Al₂Zn₃Te₆ in R3, #146 was studied in r²SCAN, where its formation enthalpy equals -0.56 eV/atom.
TlRbCs₃Br₅ in P1, #1 was studied in DFT-LDA (remark: doubtful: it includes the strain energy of another functional's geometry), where its formation enthalpy equals -1.79 eV/atom.
Within GGA-PBEsol, Ga₃CuP₂Se₂ in P-4m2, #115 is found to have a formation enthalpy of -0.42 eV/atom.
LaAsO4 in I41/a was studied in DFT-LDA (remark: doubtful: it includes the strain energy of another functional's geometry), where its formation enthalpy equals -2.72 eV/atom. Experimentally, LaAsO4 (P21/c) has a formation enthalpy of -2.6894 eV/atom (298 K).
Within r²SCAN+D3(BJ)-ATM, CdZn2S3 in Cc (remark: doubtful: it includes the strain energy of another functional's geometry) is found to have a formation enthalpy of -0.96 eV/atom.
GeTiO₄ in Cmmm, #65 was studied in GGA-PBEsol, where its formation enthalpy equals -2.45 eV/atom.
SnInLaY in F-43m, #216 was studied in PET-OMat-S (machine-learned potential), where its formation enthalpy equals -0.58 eV/atom.
Within mBEEF, Na₂CaS₂ in P-3m1, #164 (remark: doubtful: it includes the strain energy of another functional's geometry) is found to have a formation enthalpy of -1.69 eV/atom.
Mo₂PtWS₈ in P-6m2, #187 was studied in r²SCAN+D3(BJ)-ATM, where its formation enthalpy equals -0.72 eV/atom.
In₇P₂As₃Sb₂ in R3m, #160 was studied in TM (remark: doubtful: it includes the strain energy of another functional's geometry), where its formation enthalpy equals -0.09 eV/atom.
AgYSSe in R-3m, #166 was studied in HSE (remark: doubtful: it includes the strain energy of another functional's geometry), where its formation enthalpy equals -1.46 eV/atom.
CaHOF in Pmn2₁, #31 was studied in GGA-PBEsol, where its formation enthalpy equals -2.70 eV/atom.
Within MACE-MPA-0 (machine-learned potential), CuPtZr₄ in Cmmm, #65 is found to have a formation enthalpy of -0.45 eV/atom.
Zn₃PbTeSeS₂ in Pm, #6 was studied in MACE-MPA-0 (machine-learned potential), where its formation enthalpy equals -0.52 eV/atom.
HfSn3S8 in R-3m was studied in GGA-PBEsol, where its formation enthalpy equals -0.68 eV/atom.
AuNi₄Zr in F-43m, #216 was studied in r²SCAN+rVV10, where its formation enthalpy equals -0.44 eV/atom.